Calculated properties

Compound & System & Theory & Remark & Result \\
\hline
C_i near the SiO₂/4H-SiC interface on the polar c-plane faces & 0.6 Å into the amorphous SiO2 from interface 2, the C face, (000-1), of 4H-SiC against SiO2, bonded to 1 C + 2 O at charge +2, bonded to 1 C + 1 H + 1 O + 1 Si at charge -2 & HISS & one site in one model; includes a wider rearrangement of the stack; the same calculation in HSE06 missed its lab check & effective correlation energy U (charge +1) -1.28 eV; effective correlation energy U (charge 0) 3.94 eV \\
N dopant at the O site of amorphous In-Ga-O with cation ratio In:Ga = 3:1 & at an O site originally bonded to Ga at 1.82 Å, In at 2.23 Å, In at 2.24 Å & HSE06 (relaxed in HSE06) & a learned potential made the glass; not checked against measurements, and a related check on crystals missed; one site in one model & effective correlation energy U -0.14 eV \\
amorphous indium gallium oxide (In:Ga = 1:5 in atomic ratio) with interstitial oxygen & at a site where it rests at charge 0 as a peroxide ion, with O bonded to Ga at 1.99 Å, Ga at 2.07 Å, and O bonded to Ga at 1.88 Å, Ga at 2.34 Å & HISS & a learned potential made the glass; not checked against measurements, and a related check on crystals missed; a single hole may be bound too weakly; one site in one model; a lower form of another sort isn't counted & effective correlation energy U -0.58 eV \\
O-vacancy defect near the interface between SiO₂ and Si(111) & 2.5 Å into the amorphous SiO2 from interface 2, at a site bonded to 2 Si & HSE06 & one site in one model; a lower state of another sort isn't counted; this method missed its lab check & effective correlation energy U (charge +1) -3.28 eV \\
an O vacancy near the interface of Al2O3 on cation-terminated In0.5Ga0.5As(001) & 0.8 Å into the amorphous Al2O3 from interface 2, the lower cation-terminated (001) face of In0.5Ga0.5As against Al2O3, at a site bonded to 1 Al + 1 Ga + 1 In & HISS & one site in one model; includes a wider rearrangement of the stack; the same calculation in HSE06 missed its lab check & effective correlation energy U (charge 0) 1.22 eV; effective correlation energy U (charge -1) 0.04 eV \\
nitrogen-on-oxygen substitutional defect in amorphous indium-gallium-zinc oxide (In:Ga:Zn molar ratio of 1:4:1) & mean over 3 sites with 1 In + 2 Ga around the replaced O & HSE06 & a learned potential made the glass; not checked against measurements, and a related check on crystals missed; a single hole may be bound too weakly & effective correlation energy U 0.58 eV \\
peroxide O-O bond arising from self-trapping of holes (net charge +2) in amorphous In-Ga-Zn-O with [In]:[Ga]:[Zn] = 2:1:2 & on atoms within a few Å of an O site at the top of the valence band, originally bonded to Ga at 1.90 Å, Zn at 1.94 Å, Zn at 2.04 Å, In at 2.11 Å & HSE06 (relaxed in HSE06) & a learned potential made the glass; not checked against measurements, and a related check on crystals missed; one site in one model; includes a lasting rearrangement of the glass & effective correlation energy U -0.49 eV \\
O interstitial in low-density amorphous InGaZnO₄ (4.75 g/cm³) & at a site where it rests at charge 0 as a peroxide ion, with O bonded to Zn at 1.92 Å, In at 2.20 Å, and O bonded to In at 2.14 Å, In at 2.31 Å & HSE06 & a learned potential made the glass; not checked against measurements, and a related check on crystals missed; a single hole may be bound too weakly; one site in one model; includes a lasting rearrangement of the glass & effective correlation energy U -0.93 eV \\
an interstitial O2 molecule in amorphous In-Ga-Zn oxide (In:Ga:Zn = 1:3:2) & mean over sites beside voids & HSE06 & a learned potential made the glass; not checked against measurements, and a related check on crystals missed & effective correlation energy U 0.12 eV \\
N on O's site in amorphous In-Ga oxide (In:Ga = 2:1) & at an O site originally bonded to Ga at 1.90 Å, In at 2.14 Å, In at 2.20 Å, In at 2.43 Å & HSE06 & a learned potential made the glass; not checked against measurements, and a related check on crystals missed; a single hole may be bound too weakly; one site in one model & effective correlation energy U -0.25 eV \\
nitrogen-on-oxygen substitutional defect in amorphous indium-gallium-zinc oxide (In:Ga:Zn molar ratio of 2:1:1) & at an O site originally bonded to Ga at 1.83 Å, Ga at 1.88 Å, In at 2.12 Å & r2SCAN & a learned potential made the glass; not checked against measurements, and a related check on crystals missed; a single hole may be bound too weakly; one site in one model & effective correlation energy U -0.07 eV \\
interstitial H atom near the interface of a Si₃N₄ layer on Si(001) & 1.6 Å into the Si from interface 2, bonded to 2 Si at charge +1, bonded to 1 Si at charge -1 & HISS & one site in one model; the same calculation in HSE06 missed its lab check & effective correlation energy U (charge 0) -0.13 eV \\